Simulation summary

gaseous BMeBr2⁻ (doublet, anion of: dibromo(methyl)borane) was studied in ωB97X-D3(BJ), where its Hirshfeld charge of the boron atom equals -0.14 e, its Hirshfeld charge of the methyl ligand equals -0.24 e, its Hirshfeld partial charge on each bromine atom equals -0.31 e, its Hirshfeld spin density on B equals 0.67, its Hirshfeld-partitioned spin population of the methyl fragment equals 0.11 and its per-atom Br Hirshfeld spin population equals 0.11.
Substitutional Sc on the Al site in alpha-Al₂O₃ (neutral charge state) was studied in r²SCAN, where its distance of the scandium atom from its nominal lattice position equals 0.11 Å.
the reaction MoOF4(g) + 3 CH3CH2OH(g) → Mo(s) + 3 CH3CHO(g) + H2O(g) + 4 HF(g) was studied in ωB97M-V with measured sublimation enthalpies (remark: this method missed its lab check), where its reaction enthalpy at 298 K equals 1.81 eV.
Within rev-vdW-DF2, Rh(111) with adsorbed AlF is found to have an adsorption zero-point energy difference, adsorbed minus free state of 0.05 eV, a net QTAIM charge on the adsorbate of 1.13 e, a work function change upon adsorption at one adsorbate per 1.01 nm² of 0.44 eV and a harmonic ν_max of the adsorbate of 834 cm^-1.
AlH₃ adsorbate on the aluminum-terminated (001) face of θ-CuAl₂ was studied in detailed balance with unit sticking on rev-vdW-DF2 (remark: this method missed its lab check on binding energies), where its base-10 logarithm of the desorption rate constant in s⁻¹ at 200 °C equals -3.3, its base-10 logarithm of the desorption rate constant in s⁻¹ at 300 °C equals 0.2 and its base-10 logarithm of the desorption rate constant in s⁻¹ at 400 °C equals 2.7.
CdCl2-type NiI₂ was studied in optB88-vdW//rev-vdW-DF2 (remark: not checked against measurements; open d shells are described poorly without a U), where its heat of formation at 298 K from solid nickel and I2 gas at 1 bar, with harmonic phonons equals -0.442 eV atom⁻¹.
Within ωB97X-D3(BJ), gaseous SiH(NH2)3⁺ (doublet, cation of: triaminosilane) is found to have a Hirshfeld charge of the silicon atom of 0.56 e, a net Hirshfeld charge on the single-atom hydrogen ligand of the central silicon of -0.03 e, a lowest Hirshfeld charge on a single amido ligand of 0.03 e, a maximum Hirshfeld charge among the amido ligands of 0.21 e, a Hirshfeld spin density on Si of 0.02 and a Hirshfeld spin density on the terminal H of the central Si atom of 0.00.
an interstitial O2 molecule in amorphous In-Ga oxide (In:Ga = 1:2) (mean over sites beside voids) was studied in r²SCAN (remark: a learned potential made the glass; not checked against measurements, and a related check on crystals missed), where its effective Hubbard correlation energy U of the defect equals 0.31 eV.
Within HSE06 on r²SCAN+rVV10 geometries, a free-standing (001) film of 6 cation layers cut from tetragonal (P42/nmc) Hf0.5Zr0.5O2 (indexed on a 3.6 × 3.6 × 5.2 Å cell, Hf and Zr in alternate planes, with 1 × (3 O replaced by 2 N) on each face per 26 Å² cell) (remark: not checked against measurements; the film left that phase as it relaxed, and what it became depends on the search) is found to have an area-normalized excess energy ΔE/2A (average of both faces, relative to the crystal and free NH₃ and H₂O at 0 K) of 4.255 J m-2, an energy with respect to the bulk monoclinic (P21/c) phase and isolated NH₃ and H₂O molecules at 0 K of 1259.0 meV per cation, an energy to replace 3 O of the bare film with 2 N, using NH₃ and producing H₂O (negative if favored) of 4.731 eV and an abs(E_vac(top face) − E_vac(bottom face)) of 0.00 eV.
Within HSE06 (relaxed in HSE06), O-vacancy defect in an a-Ga-Zn-O film composition of Ga:Zn = 2:1 (atomic) (simulation cell of 168 atoms, sample ID 6) (remark: a learned potential made the glass; not checked against measurements) is found to have an Em (long-range, from the deepest site), q = +2 of 1.24 eV.
Within LAK on r²SCAN geometries, a Zn atom (bonded to 4 O at 1.93 to 2.15 Å) in amorphous InGaZnO4 (defect-free, quenched sample 2) (remark: such values missed their lab check; a learned potential made the glass; the sign means little, as η is near 1) is found to have a C_Q(⁶⁷Zn) of -24.1 MHz.
the ligand-exchange pathway from NbCl₅ + AlH₃ to NbHCl₄ + AlH₂Cl in the gas phase was studied in transition-state theory with Eckart tunneling on r²SCAN-D4//ωB97X-D3(BJ) (remark: not checked against measurements; in ωB97M-V at 300 °C it's limited by collisions, so only an upper bound; overstated, as the saddle lies below the reactants), where its log10 k at 100 °C (high-pressure limit, k in cm³ molecule⁻¹ s⁻¹) equals -9.4, its log10 k at 200 °C (high-pressure limit, k in cm³ molecule⁻¹ s⁻¹) equals -9.3, its log10 k at 300 °C (high-pressure limit, k in cm³ molecule⁻¹ s⁻¹) equals -9.3 and its log10 k at 400 °C (high-pressure limit, k in cm³ molecule⁻¹ s⁻¹) equals -9.2.
Within r²SCAN ΔSCF on r²SCAN+rVV10 geometries, an N atom (in C12H31MoN4; bonded to 2 C and Mo) of reacted Mo(NtBu)2(NMe2)2 (turned into C12H31MoN4 (with H from the slab, on O)) on OH-terminated amorphous SiO₂ (4.1 OH nm⁻²) (surface coverage 0.34 nm⁻²) (remark: not checked against measurements; one small patch, and a learned potential made the glass; the surface is metastable, as it has a lower form; other products may be lower) is found to have a core-level N 1s binding-energy shift (relative to N bonded to 2 C and Mo in gaseous Mo(NtBu)2(NMe2)2) of -0.04 eV, an initial-state part of the N 1s shift (relative to N bonded to 2 C and Mo in gaseous Mo(NtBu)2(NMe2)2) of 0.60 eV and a final-state (screening) part of the N 1s shift (relative to N bonded to 2 C and Mo in gaseous Mo(NtBu)2(NMe2)2) of -0.64 eV.
polar orthorhombic (Pca21) HfO₂ with Ba on 3.12% of the cation sites and compensating vacancies on 1.56% of the O sites ((001) thin film, in-plane biaxial strain 0%, one Hf₃₁BaO₆₃ quasirandom supercell, homogeneous ferroelectric switching along the polar/spacer layer-exchange path) was studied in r²SCAN (remark: not checked against measurements), where its polarization switching barrier equals 48.8 meV per formula unit, its energy difference between the reversed and initial states at fixed dopant positions equals 27.4 meV per formula unit and its Ps along c (ΔP/2) equals 47.2 μC/cm2.
Within r²SCAN+rVV10, the etch step (*F)3(*O)2(*OH)ZrF → the surface without it + ZrF4(g) (ZrF4 leaving; once the site has reacted with 4 HF) on clean m-ZrO₂(-111) (A = 1.33 nm² per surface cell) (remark: not checked against measurements; other bonds change too) is found to have a reaction energy to separated products at the most favorable site found of 3.70 eV.
gaseous InH2(NHtBu) (name: (tert-butylamido)dihydridoindium) was studied in ωB97M-V without VV10//ωB97X-D3(BJ) (remark: not checked against measurements), where its rotationally averaged electronic polarisability in the static limit equals 14.8 Å³.
H₂/PtSi(011), Si-terminated, axes b < a < c was studied in RPBE//rev-vdW-DF2 (remark: the same calculation in rev-vdW-DF2 missed its lab check), where its adsorption energy (negative values indicate binding) equals 0.01 eV.
Within rev-vdW-DF2//r²SCAN+rVV10, the reaction AsH3(g) → AsH2* + H* (dissociative adsorption; AsH2 goes to the Si atom and H to the P atom) at the two atoms of one dimer (bare Si and bare P) on clean Si(001)-2×1 (2.36 nm² cell) (remark: r2SCAN+rVV10 missed its lab check on barriers; the adsorbed state is at another site) is found to have an activation barrier from the adsorbed state of 0.83 eV.
gaseous GeMe3(OH) (name: hydroxytrimethylgermane) was studied in binary-encounter-Bethe (BEB) theory on Hartree-Fock orbitals with an ωB97M-V threshold (remark: not checked against measurements), where its peak electron-impact TICS equals 13.6 Å² and its electron energy at the ionization cross section maximum equals 76 eV.
Within r²SCAN on HSE06 geometries, antisite N on the Ga sublattice in GaN (charge +1, spin 1/2, about C3v symmetry, nucleus: N with 3 N at 1.45 Å, part of the defect and with the most spin) is found to have a CQ(¹⁴N) of -5.36 MHz and an atomic spin population (Voronoi partitioning) of 0.440 electrons.
An O–O defect pair (Oᵢ–Oᵢ) in monoclinic Ga₂O₃ (charge -1, spin 1/2, about Ci symmetry, nucleus: O with 1 O at 1.30 Å and 1 Ga at 1.97 Å, part of the defect and with the most spin, mean of 2 alike) was studied in r²SCAN on HSE06 geometries (remark: this charge is never the stable one), where its atomic spin population (Voronoi partitioning) equals 0.428 electrons.
Within r²SCAN+rVV10, Pca2₁ HfO₂:N (3.12% anion-site substitution, 1.56% of O sites vacant for charge compensation) (film orientation: (111), biaxial strain: -2%, cell: Hf₃₂O₆₁N₂, single domain, long axis: 1, polarization direction (fluorite reference): 3) (remark: not checked against measurements) is found to have a C11 of 451 GPa, a C22 of 428 GPa, a C33 of 426 GPa, a C23 of 150 GPa, a C13 of 145 GPa and a C12 of 187 GPa.
The reaction Si-O + H2O → Si-OH + H-O of one molecule with one Si-O bond in organosilicate glass (SiCOH) with one methyl group to three Si (modelled as Si30C10O55H30) (at one 1.62 Å bond picked for a low transition state, with the attacked Si bonded to 4 O, and the leaving O to 2 Si at an angle of 122° to the bond) was studied in rev-vdW-DF2 on r²SCAN+rVV10 geometries (remark: not checked against measurements; the glass is a bond-switching model), where its energy of the unreacted molecule adjacent to the bond vs. the isolated molecule and guest-free glass equals -0.38 eV.
Within ωB97X-D3(BJ), gaseous GeH(NH2)⁻ (doublet, anion of: amidohydridogermanium) is found to have an energy of zero-point vibrations of 0.828 eV, a lowest harmonic frequency of 275 cm^-1 and a highest harmonic frequency ω_max of 3617 cm^-1.